Computed values

According to DFT-HSE06, K3P4N6F4(PF6) (R-3) has a calculated band gap of 6.30 eV.

At the DFT-r2SCAN level, RbMg2As2H (P3m1) shows a calculated band gap of 1.36 eV.